DFT results

* bare anatase TiO2(101), I atom (bonded to Ti of the surface) of reacted SiH2I2 (split into H2ISi (on O and Ti) and I (on Ti)), coverage 0.86 per nm²: r2SCAN+rVV10 (remark: other products may be lower) d(I–Ti_surf) 2.70 angstrom, z − z(top heavy atom of the adsorbate-free surface) 1.9 angstrom